Simulation summary

| formula | space group | case | method | remark | result |
|---|---|---|---|---|---|
| reactant-complex minimum on the gas-phase potential energy surface for HfCl4 + SiH3NHSiH3 → Hf(N(SiH3)2)Cl3 + HCl | - | singlet; second reactant: a molecular model of an imide bridge; surface modeled: silicon nitride | PBE0-D3(BJ)//ωB97X-D3(BJ) | not checked against measurements | ΔH_298 with respect to the isolated reactants -60.5 kJ mol⁻¹ |
| In-Ga-O in the amorphous phase (In:Ga at. ratio 1:1) | - | 12 O atoms (those within 4 Å of the defect) at an O vacancy holding one H (charge +1; as H on metal; the missing O was bonded to 3 In; nearest metals In at 2.0 Å, In at 2.2 Å, In at 2.5 Å, Ga at 3.4 Å and In at 3.4 Å) | r²SCAN | not checked against measurements; a learned potential made the glass; without the cell's charged background, about 0.2 eV higher per unit of positive charge | initial-state ⟨EB(defect) − EB(no defect)⟩ for the O 1s level of the same atoms 0.20 eV |
| gas-phase reaction MgCp2(NCMe) → MgCp2 + MeCN | - | NCMe: acetonitrile | ωB97M(2)//PBE0-D3(BJ) | not checked against measurements | bond-breaking enthalpy at 298 K 16.9 kJ mol⁻¹ |
| antipolar orthorhombic (Pbca) HfO2 with Si on 12.5% of the cation sites, with the dopants clustered on neighbouring sites | - | fully relaxed Hf28Si4O64 supercell | LDA | not checked against measurements; the monoclinic phase is strongly distorted | energy referenced to the monoclinic P2_1/c phase 85.0 meV per formula unit |
| an isolated pair of neutral Cl and Pb atoms | - | lowest electronic state found, relative to the separate atoms | scalar-relativistic MP2 | not checked against measurements; less sure, as one determinant describes the pair poorly | interatomic potential energy U(r) at r = 0.5 Å 1992.8 eV |
| initially clean Mo(110) surface with H at a coverage of 4.8 × 10¹⁴ cm⁻² | - | recoil ejection of Mo from the surface, kick along the outward normal to the Mo atom, which has 10 Mo-Mo and 2 Mo-H bonds to the surface and lies 1.10 Å below the highest atom, 0.84 nm² cell at 0 K, one trajectory after a recoil of 8.122 eV | r2SCAN molecular dynamics | - | restoring force on the molybdenum atom at t = 139.39 fs 0.84 eV/Å; restoring force on the molybdenum atom at t = 181.19 fs 0.39 eV/Å |
| bond scission step Si(CH3)(OC(CH3)(CHC(CH3)(O)))(a) → SiOC(CH3)(CHC(CH3)(O))(a) + CH3(a) on the Ir(111) facet | - | - | harmonic transition-state theory on optB88-vdW//rev-vdW-DF2 | the same calculation in rev-vdW-DF2 missed its lab check on barriers | base-10 logarithm of the forward reaction rate constant in s⁻¹ at 200 °C 0.8; base-10 logarithm of the forward reaction rate constant in s⁻¹ at 300 °C 2.8; base-10 logarithm of the forward reaction rate constant in s⁻¹ at 400 °C 4.3; common logarithm of the rate constant of the back reaction in s⁻¹ per site, at 300 °C and unit coverages 8.5 |
| amorphous InGaZnO_x (In/Ga/Zn molar ratio 5/1/6) | - | O atom (bonded to 2 In and 1 Zn; 3.66 Å from the defect) at an O vacancy (charge +2; the missing O was bonded to 2 In and 2 Zn; nearest metals In at 2.2 Å, Zn at 2.2 Å, Zn at 2.2 Å, In at 2.3 Å and Zn at 3.6 Å) | LAK on r2SCAN geometries | such values missed their lab check; a learned potential made the glass; includes a lasting rearrangement of the glass; the sign means little, as η is near 1 | nuclear quadrupole coupling constant C_Q of ¹⁷O 3.11 MHz |
| non-crystalline InGaZnO4 | - | Ga atom (bonded to 4 O; 2.80 Å from the defect) at an O vacancy (charge +2; the missing O was bonded to 1 In, 2 Ga and 1 Zn; nearest metals Ga at 2.3 Å, In at 2.4 Å, Ga at 2.5 Å, Ga at 2.8 Å and Zn at 2.9 Å) | HSE06 on r2SCAN geometries | such values missed their lab check; a learned potential made the glass | ⁷¹Ga quadrupole coupling constant (C_Q) 13.5 MHz |
| transition state of the gas-phase abstraction Rh(cod)Cp + OH → Rh(cyclo[CH2CH2CHCHCH2CHCHCH])Cp + H2O | - | doublet path; cod: 1,5-cyclooctadiene | ωB97X-D3(BJ) | - | length of the breaking C–H bond 1.34 Å; Mayer bond index of the breaking C···H bond 0.54; O-H distance (forming bond) 1.27 Å; MBO(O···H) for the bond being formed 0.43 |
| AlH2(N(CH3)3)* on mixed Al/Rh-terminated RhAl(110) | - | - | r2SCAN+rVV10//rev-vdW-DF2 | the same calculation in rev-vdW-DF2 missed its lab check | formation energy taking Al(s), CH4(g), NH3(g) and H2(g) as the reference states -0.10 eV |
| gas-phase dissociative ionization e⁻ + AlMe(AsH3) → Al(AsH3)⁺ + CH3 + 2 e⁻ | - | - | B2GP-PLYP-D3(BJ)//ωB97X-D3(BJ) | not checked against measurements | thermodynamic threshold energy at 0 K 8.18 eV |
| amorphous In-Ga-Zn oxide (In:Ga:Zn = 1:2:1) | - | O atom (neighbours Zn at 1.91 Å (which has 4 O), Zn at 1.92 Å (4 O), In at 2.19 Å (4 O), Zn at 2.25 Å (4 O); 2.25 Å from the defect) at an O vacancy holding one H (charge +1; as H on metal; the missing O was bonded to 1 In, 1 Ga and 1 Zn; nearest metals Ga at 1.8 Å, In at 2.1 Å, Zn at 2.5 Å, Ga at 2.8 Å and Zn at 3.4 Å) | r²SCAN | not checked against measurements; a learned potential made the glass; without the cell's charged background, about 0.2 eV higher per unit of positive charge; with the core hole its sign may differ | initial-state chemical shift of the O 1s binding energy from its mean in the defect-free film 0.07 eV; initial-state O 1s core-level shift (CLS) from the same atom's binding energy in the pristine structure 0.68 eV |
| atomic O on the Ni/Si-terminated NiSi(111) surface | - | axes b < a < c, 1.3 O atoms/nm², most stable site | BEEF-vdW on rescaled rev-vdW-DF2 geometries | the same calculation in rev-vdW-DF2 missed its lab check on pure metals | formation energy of adsorbed O from H2O(g) with H2(g) as by-product (negative means exothermic) -1.26 eV |
| monoclinic zirconium dioxide | - | Re substituting for Zr, total magnetic moment 1 μB for q = +2 and 2 μB for q = +1 | r²SCAN | - | generalized coordinate change ΔQ, charge states +2/+1 1.72 amu^½ Å; maximum ionic displacement between the +2 and +1 charge states 0.09 Å |
| TiO2 (anatase, 12 f.u.) with 4 of the Ti sites occupied by Al and 2 of the O sites vacant | - | energetically most favorable arrangement found, stress-free (C2/c), referred to the ideal anatase cell with a ≤ b | LDA | the same calculation in PBEsol on the r2SCAN+rVV10 structure missed its lab check | clamped-ion permittivity ε∞,a 4.80; relative permittivity at optical frequencies for E ∥ b 4.69; c-axis electronic dielectric constant 5.00 |
| diamond cubic silicon | - | complex of a N substitutional and O at an interstitial site, charge 0, spin 1/2, about C1 symmetry, nucleus: Si with 4 Si at 2.35 to 2.36 Å, 3.73 Å from the atom with the most spin | r2SCAN on HSE06 geometries | - | atomic spin population (Voronoi partitioning) 0.034 electrons |
| PdLaP | P63/mmc, #194 | at the r2SCAN equilibrium geometry | PBEsol | - | areal ballistic conductance for transport normal to the (0001) plane 0.0697 ×10¹⁵ S/m²; areal ballistic conductance for transport normal to the (10-10) plane 0.153 ×10¹⁵ S/m²; areal ballistic conductance for transport normal to the (11-20) plane 0.151 ×10¹⁵ S/m²; areal ballistic conductance for transport normal to the (10-11) plane 0.144 ×10¹⁵ S/m² |
| B-substituted CoSi2(111) (Si-terminated, one Si → B, site depth 4.5 Å) | - | - | rev-vdW-DF2 | this method missed its lab check on pure metals; the thin clean slab is slightly more stable with its upper planes slid; a whole plane shifted sideways, so it may depend on the slab's size | E_form(B_Si) with respect to BH3(g) − 3/2 H2(g) and solid Si 0.36 eV |
| intermediate minimum on the potential energy surface for the gas-phase oxidative addition PtCl2(CO) + H2 → PtH2Cl2(CO) | - | S = 0, new bonds formed and old bonds not yet broken | ωB97X-D3(BJ) | - | breaking H–H bond length 0.90 Å; Mayer bond order of the breaking H–H bond 0.54; Pt–H distance (bond formed in the reaction) 1.68 Å; Mayer bond order for the platinum–hydrogen bond established in the course of the reaction 0.41 |
| the gas-phase dissociative ionization e⁻ + HfCl3(NiPr2) → HfCl3 + NiPr2⁺ (rearranged) + 2 e⁻ | - | - | r2SCAN-D4//ωB97X-D3(BJ) | not checked against measurements | thermodynamic threshold energy at 0 K 9.36 eV |
| polar orthorhombic ZrO2 whose cation sites are 3.12% Al and 3.12% Sc, with 1.56% of the O sites vacant to compensate | - | fully relaxed, single Zr30AlScO63 SQS | PBEsol | - | tr(ε^S)/3 (static, relative) 27.3; static dielectric tensor component ε11 at fixed strain, with 1 along the long axis a 23.3; ε22(0), electronic plus ionic, at fixed strain 28.1; static dielectric constant along the polar c axis at fixed strain 30.6 |
| 4H-silicon carbide | - | complex of Ti substituting for Si and a vacancy on the Si sublattice, 4H polytype, charge -2, spin 1, on the hexagonal site of Si and the quasi-cubic site of Si, about Cs symmetry, nucleus: Si with 4 C at 1.84 to 1.90 Å, 3.7 Å from the atom with the most spin, mean of 2 alike | HSE06 | - | atomic spin population (Voronoi partitioning) 0.008 electrons; PAW-sphere s spin population of the atom -0.003 electrons; p contribution to the site's PAW-sphere spin magnetisation -0.004 electrons; integrated d spin density inside the atomic PAW sphere 0.009 electrons |
| transition state of the gas-phase ligand exchange Ir(acac)(cod) + BH3 → IrH(cod) + BH2OC(CH3)(CHC(CH3)(O)) | - | singlet path, step 2 of 2; acac: acetylacetonate, cod: 1,5-cyclooctadiene | ωB97X-D3(BJ) | - | B–O distance (bond formed in the reaction) 1.49 Å; Mayer bond order for the boron–oxygen bond established in the course of the reaction 0.84 |